First-principles data

| crystal | symmetry | case | functional | remark | result |
|---|---|---|---|---|---|
| Ti2TaCo3 | Cm | -2.4% uniaxial strain along [001], other dimensions held | r²SCAN | - | mean distance to the nearest neighbour 2.436 Å; shortest distance from Co to its first shell of neighbours 2.362 Å; longest distance from Co to its first shell of neighbours 2.907 Å |
| WMoTe4 | - | sheet, +1.2% biaxial strain in its plane | PBE | - | ionization potential 4.9 eV |
| AlGa2ScN4 | Pm, #6 | - | mBJ | - | mean electron mass 0.29 electron masses |
| Ga4InP5 | Imm2, #44 | +4.5% strain applied along the [100] axis | PBE | - | mean electron mass 0.08 electron masses |
| BiTeI | - | isolated sheet, in-plane εxx = εyy = -1% | HSE03 | doubtful | ionization potential 6.2 eV |
| Al3B5Si | Amm2, #38 | - | RPBE | - | density of states within about 0.2 eV of the Fermi level 0.182 states/eV per atom |
| Ge4Sn | I-4m2, #119 | - | GFN1-xTB (tight binding) | - | shear modulus (Hill average) 28.21 GPa; Young's modulus (Hill average) 74.29 GPa; elastic constant C11 105.6 GPa; elastic constant C12 43.86 GPa; elastic constant C13 53.21 GPa; elastic constant C33 96.50 GPa |
| Na6SiWO8 | P2 | - | PBEsol | doubtful | hole mass (harmonic mean over directions) 2.894 m_e |
| GaInSc2O6 | R3, #146 | - | LDA | - | hole mass (harmonic mean over directions) 1.972 m_e |
| Cd3S2Se | C2, #5 | - | HSE06@PBE | - | computed band gap 1.2 eV |
| SnZnTe2 | I4/mcm | - | PBEsol | - | energy of formation 0.1 eV per atom |
| GaSrGeH | P3m1, #156 | ε_biax = +1% in the (10-10) plane | PBEsol | - | lowest optical phonon at the zone centre (negative if imaginary) 113.1 cm⁻¹ |